First-principles data

crystal	symmetry	theory	small-sphere absorption in water over the 400–700 nm range [μm²/μm³]	small-sphere absorption in water over the 700–1350 nm range [μm²/μm³]
ZrVAs	I4/mmm	r2SCAN meta-GGA	15	4.5
Sr2CuAuAs2	P-6m2	r2SCAN meta-GGA	11	2.0
Ti3Nb	P63/mmc	r2SCAN meta-GGA	12	3.4
BaRhZn	P-6m2	r2SCAN meta-GGA	16	5.4
SrPd4SbAs2	P4/mmm	r2SCAN meta-GGA	25	8.7
Nb2RuAu	P4/mmm	r2SCAN meta-GGA	11	3.4
Ca3Cu9Al2	Immm	r2SCAN meta-GGA	28	3.8
Hf3TiSb2As2	P3m1	r2SCAN meta-GGA	13	6.0